At the TASK level, triclinic H3Se2 (space group P1, #1) (1 GPa) shows an electron band mass of 0.52 m_e.
At the GGA-PBEsol level, orthorhombic strontium copper oxide SrCu2O3 (space group Cmmm, #65) (-3% uniaxial strain parallel to [001]) shows a DOS near EF (about ±0.2 eV) of 0.314 states/eV per atom, an energy difference ΔE with respect to the unstrained lattice of 4.149 meV per atom and a longitudinal stress in uniaxial tension (+) or compression (−) of -3.092 GPa.
At the HSE06 hybrid DFT level, IrPt5 (space group C2/m) shows a DOS near EF (about ±0.2 eV) of 1.000 states/eV per atom.
At the DFT-LDA level, orthorhombic Hf4CO (space group Imma, #74) (remark: doubtful: it includes the strain energy of another functional's geometry) shows an E − E(Cmmm) of 72.09 meV per atom.